When YSc2Zr2 [P4/mbm] is calculated with r²SCAN, the reflectance at a wavelength of 450 nm is 59 %, the reflectance at a wavelength of 550 nm is 56 %, the reflectance at a wavelength of 633 nm is 58 % and the reflectance at a wavelength of 650 nm is 58 %.
When Rb$_{3}$Pu(PO$_{4}$)$_{2}$ [C2/m, No. 12] is calculated with r2SCAN+U, the NN P–O separation is 1.52 Å, the NN Pu–O separation is 2.36 Å and the NN Rb–O separation is 2.76 Å.
When YMg2Cr3S8 [R-3m] is calculated with r²SCAN, the CBM effective mass is 1.20 m₀.
We ran r2SCAN+rVV10 on Ba2GeBiAs [P21/m] and found that its V/N is 36.3 Å^3/atom.
We ran r²SCAN on La$_{2}$YAl$_{3}$ [Cmmm, No. 65] and found that its main component V$_{zz}$ of the EFG tensor at Y is 0.99 ×10²¹ V/m² and its η$_{Q}$(Y) is 0.58.
We ran r²SCAN on Zr$_{6}$AgBi$_{2}$ [P$\bar{6}$2m, No. 189] and found that its L* value is 77, its CIELAB a* is 0.00, its yellowness (b*) is 5 and its CIELAB chroma is 5.
When In$_{2}$(CN$_{2}$)$_{3}$ [R$\bar{3}$c, No. 167] is calculated with r²SCAN, the average Bader volume of In is 12.6 Å3, the average Bader volume of C is 6.8 Å3 and the average Bader volume of N is 17.5 Å3.
When Na$_{2}$LiCrH$_{6}$ [Fm$\bar{3}$m, No. 225] is calculated with HSE, the computed bandgap is 4.88 eV.